Computed values

1. Si (elemental silicon), (C$_{\mathrm{i}}$–C$_{\mathrm{Si}}$) defect complex: HSE06 μ$_{spin}$(q = -1) 1 μ_B
2. Ba2Nb6O15(TeO3)2 (C2/m), (111) surface, ending in O over O, Te, O, Ba and O, from the bulk band edges: r2SCAN ionisation energy 7.3 eV
3. (010) MnMgBaF$_7$ surface (P2$_1$/c), terminated by 2 F, with BaF beneath, from the bulk band edges: HSE06 ionisation energy 7.3 eV
4. Ce(HCO$_2$)$_3$ (cerium triformate) (R3m), (11$\bar{2}$0) slab, O-terminated, with H, C and O beneath: r2SCAN+U magnetization integrated within the sphere around each topmost Ce atom 0.95 μ_B
5. HgZn3Se4 (Pmn21), F on Se's site, site 4b at 0.24 0.66 0.36: r2SCAN+rVV10 with HSE06 band edges zero-phonon line for electron capture in charge state 0 1.02 eV, reorganization energy for electron capture by the q = 0 defect 1.13 eV, mean phonon energy of the q → q − 1 electron-capture transition with q = 0 10 meV, Huang–Rhys factor (lower bound) for electron capture in the 0 charge state 115.8, configuration-coordinate crossing-point barrier for electron capture by the 0 charge state 0.00 eV
6. (10$\bar{1}$0) diboron trioxide-I surface, terminated by BO (out of BO$_2$), with BO, O, O, BO, B, BO$_2$ and O beneath and, on the other side, B-terminated, with O (out of BO$_2$) and O beneath: r2SCAN average surface formation energy 0.55 J m⁻², energy of occupied surface states above the valence band maximum 0.27 eV, average of the principal surface stresses (mean of both faces, tension positive) -2.1 N/m [expt.: B2O3 (phase not stated): mean surface energy = 0.096 J/m² (solid)]
7. TiSe (titanium(II) selenide) (Pnma), (101) slab, Se-terminated, with Ti$_2$Se beneath: r2SCAN scalar surface stress ½ Tr f (positive if tensile) 2.0 N/m
8. Sc$_4$SbTe$_4$ (C2/m): r2SCAN+rVV10 ΔE$_f$ -1.4 eV/atom
9. (0001) V$_3$Ta$_2$Si surface (P6$_3$/mmc), terminated by 3 V, with Ta beneath and, on the other side, Ta-terminated, with Si beneath: r2SCAN average surface formation energy 2.91 J m⁻², average of the principal surface stresses (mean of both faces, tension positive) 2.8 N/m
10. Ca$_3$AsCl$_3$ (Pm$\bar{3}$m), point defect V$_{\mathrm{Cl}}$: r2SCAN+rVV10 with HSE06 band edges charge-state transition level (0/+) referenced to the VBM 1.57 eV, charge-state transition level (0/+) under the CBM 1.16 eV
11. ScPtIn (P-62m), (11-21) surface, ending in half a plane of Pt over 2 Pt: r2SCAN work function φ 4.1 eV
12. Mg2CdZnO4 (I-42m), Li on Mg's site: r2SCAN with HSE06 band edges (remark: further charges may be stable) unpaired-spin count for q = 0 1, unpaired-spin count for q = -1 0.00
13. As2Te2S (R-3m), neutral S vacancy, S-rich: r2SCAN+rVV10 net moment change 0.0 μ_B
14. MgBa$_4$Si$_2$N$_6$ (Fddd), point defect V$_{\mathrm{N}}$, site 32h at 0.09 0.37 0.44: DD-RSH-CAM (remark: further charges may be stable) charge-state transition level (2+/3+) referenced to the VBM 0.67 eV, charge-state transition level (2+/3+) under the CBM 2.38 eV, charge-state transition level (+/2+) referenced to the VBM 1.22 eV, charge-state transition level (+/2+) under the CBM 1.84 eV
15. ordered GaAs$_{0.25}$P$_{0.75}$ (P$\bar{4}$3m), point defect V$_{\mathrm{P}}$, in the growth that favours it most: r2SCAN with HSE06 band edges formation energy at the VBM for charge state -3 7.36 eV
16. Ti$_3$Ba$_4$O$_{10}$ (Fmm2): r2SCAN ΔE$_f$ -3.4 eV/atom